First-principles data

- 4H-SiC, ε_biax = +1.6% in the (11-20) plane: GW (G0W0 from PBE) computed minimum direct band gap 4.108 eV; vs experiment: unstrained SiC (3C, F-43m): smallest direct gap = 6.0 eV (298 K)
- Ge3Si3N8 in P-6, No. 174, ε_[0001] = -1%, uniaxial: HSE06@PBE computed minimum direct band gap 4.393 eV
- ZnSn3O4 in R3m, No. 160, under 1 GPa: rev-vdW-DF2 computed minimum direct band gap 1.533 eV
- alpha-GaN, ε_biax = +0.75% in the (0001) plane: PBE0@PBE computed minimum direct band gap 3.491 eV; vs experiment: unstrained GaN (P63mc): band gap = 3.5 eV (bulk)
- Zr2PbSrO6 in I-42m, No. 121, +3% axial strain along [100] at fixed cross-section: GGA-PBEsol computed minimum direct band gap 3.295 eV
- GaSc3N4 in R-3m, No. 166: HSE06+D3(BJ) computed minimum direct band gap 2.750 eV
- GeSiO4 in C2, No. 5, under 4 GPa: HSE06@PBE computed minimum direct band gap 6.125 eV
- Cd3STe2 in Cm, No. 8, ε_biax = -2.4% in the (001) plane: HSE06@PBE computed minimum direct band gap 0.882 eV
- InGaTe2 in P-6m2: GGA-PBEsol (remark: doubtful: the gap is so narrow that the bands may be crossed or inverted) computed minimum direct band gap 0.254 eV
- MoWO6 in P42_12, No. 90: HSE06@PBE computed minimum direct band gap 2.110 eV
- Zn3Cd2Te5 in R3m, No. 160: HSE03 computed minimum direct band gap 1.546 eV; vs experiment: Cd0.4Zn0.6Te (alloy, zincblende, F-43m): optical gap = 1.7 eV (film, direct, thermally evaporated, annealed at 400 C in Ar, UV-VIS-NIR spectroscopy)
- zinc-blende BeS in F-43m, No. 216: r²SCAN+rVV10 computed minimum direct band gap 6.227 eV
- Sr2F3Cl in R3m, No. 160: GW (G0W0 from PBEsol) computed minimum direct band gap 8.986 eV
- wurtzite SiGe in P63mc: HSEsol computed minimum direct band gap 0.978 eV
- ZrI4 in P2/c, No. 13: HSE06@PBE computed minimum direct band gap 2.826 eV
- LaAgO2 in R-3m, No. 166: GW (G0W0 from PBE) computed minimum direct band gap 3.973 eV